monoclinic Ga6NAs4Sb in Cm, V_{As}^{0} (site 2 of 4), relative to the pure elements, supercell of 36 atoms; r2SCAN+D3(BJ); defect formation energy 1.90 eV
trigonal In2Al2PAs3 in P3m1, P_{In}^{0} (site 2 of 2), relative to the pure elements, supercell of 32 atoms; DFT (PBEsol); defect formation energy 1.71 eV
monoclinic In3GaAl2P6 in Cm, Cu_{i}^{0}, relative to the pure elements, supercell of 36 atoms; PET-OMat-S (machine-learned potential); defect formation energy 1.13 eV
Sn2Se3 in R-3m, neutral Se vacancy (3-fold site), 35-atom cell, Sn-rich; DFT-LDA (remark: doubtful: it includes the strain energy of another functional's geometry); defect formation energy 0.45 eV
monoclinic ScIn6GaN8 in Pm, Ga_{In}^{0} (site 5 of 6), relative to the pure elements, supercell of 32 atoms; DFT (PBEsol); defect formation energy -0.88 eV
Pb7F12Cl2 in P-6, neutral F vacancy (7-fold site), 42-atom cell, from the pure elements; r2SCAN meta-GGA; defect formation energy 5.16 eV
monoclinic Rb2PdHg2Cl8 in C2/m, Hg_{Rb}^{0}, relative to the pure elements, supercell of 26 atoms; rMS-RPBEl (remark: doubtful: it includes the strain energy of another functional's geometry); defect formation energy 4.28 eV
monoclinic Co3Pd2Ni5 in Cm, V_{Pd}^{0} (next to 2 Co, 6 Ni and 5 Pd), relative to the pure elements, supercell of 30 atoms; DFT (PBEsol); defect formation energy 1.71 eV
AuSn3Sb in P1, neutral Sn interstitial, 30-atom cell, from the pure elements; r2SCAN meta-GGA (remark: doubtful: it includes the strain energy of another functional's geometry); defect formation energy 1.68 eV
monoclinic Cd2Zn3Te5 in Cm, V_{Te}^{0} (site 4 of 5), relative to the pure elements, supercell of 30 atoms; HSE06 hybrid DFT; defect formation energy 3.13 eV
tetragonal NbVCu2Ge4 in P4mm, H_{i}^{0}, relative to the pure elements, supercell of 32 atoms; DFT-LDA (remark: doubtful: it includes the strain energy of another functional's geometry); defect formation energy 0.41 eV
orthorhombic ZrTi2GeO8 in C222, Ti_{Zr}^{0}, relative to the pure elements, supercell of 72 atoms; OFR2 (remark: doubtful: it includes the strain energy of another functional's geometry); defect formation energy 0.61 eV